vacant P site near the interface of pseudomorphic In<sub>0.5</sub>Ga<sub>0.5</sub>P on GaAs(001), at a depth of 0.7 Å in the In<sub>0.5</sub>Ga<sub>0.5</sub>P from interface 1, with 3 Ga + 1 In as nearest neighbors by DFT (r2SCAN) (remark: one site in one model; one charge is only metastable; the same calculation in HSE06 missed its lab check) -> transition level above valence band of GaAs (+3/+2) -0.37 eV, transition level above valence band of GaAs (+3/+1) -0.52 eV, transition level above valence band of GaAs (+2/+1) -0.67 eV
interstitial H close to the interface of HfO<sub>2</sub> on the Ga-terminated (001) surface of GaAs, 0.7 Å into the amorphous HfO2 from interface 2, the lower cation-terminated (001) face of GaAs against HfO2, bonded to 1 O at charge +1, bonded to 1 O at charge -1 by HISS (remark: one site in one model; a metastable level in HSE06; the H stays a proton, with its electrons on the stack's own atoms; the same calculation in HSE06 missed its lab check) -> transition level above valence band of GaAs (0/-1) 1.24 eV
As vacancy with added O near the Al<sub>2</sub>O<sub>3</sub>/Ga-terminated GaAs(001) interface, 1.7 Å from interface 1 into the GaAs, whose upper (001) face is cation-terminated and abuts Al<sub>2</sub>O<sub>3</sub> by DFT (r2SCAN) (remark: one site in one model; the same calculation in HSE06 missed its lab check) -> transition level above valence band of GaAs (+1/-1) 0.71 eV